Simulation summary

Q: What does MACE-MPA-0 (machine-learned potential) give for HfTa2WC4 in P2/m, monoclinic (remark: doubtful: the cell and its end members may not have kept one structure)?
A: The alloy formation enthalpy from the R-3m parent compounds Ta3WC4 and Hf3WC4 is -35.06 meV per atom.